Simulation summary

formula, space group, system, method, wavenumber below which vibrational modes carry 50% of the heat current [1/cm], wavenumber below which vibrational modes carry 90% of the heat current [1/cm]
hexagonal BeO, "P63/m, no. 176", 300 K, DFT-r2SCAN, 152, 346
orthorhombic Mg6Sn2Si, "Immm, no. 71", 300 K, DFT-r2SCAN, 53, 178
tetragonal Rh2UO6, "P42/mnm, no. 136", 300 K, DFT-r2SCAN, 73, 191
rhombohedral NaMnCl3, "R-3, no. 148", 300 K, r2SCAN+U, 42, 124
Hf5Ge3, P63/mcm, at 300 K, DFT-r2SCAN, 57, 140
rhombohedral Ni2FePdO6, "R3, no. 146", 300 K, r2SCAN+U, 82, 181
KAlBr4, Pnna, at 300 K, r2SCAN+rVV10, 23, 130
rhombohedral NaInS2, "R-3m, no. 166", 300 K, DFT-r2SCAN, 66, 182
orthorhombic In2SnO5, "Cmcm, no. 63", 600 K, DFT-r2SCAN, 61, 201
rhombohedral Tm6UO12, "R-3, no. 148", 600 K, DFT-r2SCAN, 48, 169
trigonal BaCoOsO6, "P312, no. 149", 300 K, r2SCAN+U, 58, 175
MgBeSi2P4, I-4, at 300 K, DFT-r2SCAN, 87, 187
Cs2CoS2, Ibam, at 300 K, r2SCAN+rVV10, 30, 120
CsGaS2-mC16, C2/c, at 300 K, r2SCAN+rVV10, 105, 213
rhombohedral Cs3In2Cl9, "R-3c, no. 167", 300 K, r2SCAN+rVV10, 25, 61
MgSnP2, I-42d, at 600 K, DFT-r2SCAN, 45, 107
hexagonal AmI3, -, 300 K, r2SCAN+rVV10, 17, 41
orthorhombic ordered Mg0.75Hg0.25O, "Pmn21, no. 31", 300 K, DFT-r2SCAN, 49, 257
trigonal CaMg2SbAs, "P3m1, no. 156", 300 K, r2SCAN+rVV10, 54, 121
orthorhombic InP4N7, "Pmn21, no. 31", 300 K, DFT-r2SCAN, 235, 448
cubic Rb2Se, -, 300 K, r2SCAN+rVV10, 32, 75
orthorhombic Ti2S, "Pnnm, no. 58", 600 K, DFT-r2SCAN, 105, 201
monoclinic GaS, "C2/m, no. 12", 600 K, r2SCAN+rVV10, 58, 121
tetragonal Na2PdCl4, "P4/ncc, no. 130", 300 K, DFT-r2SCAN, 30, 92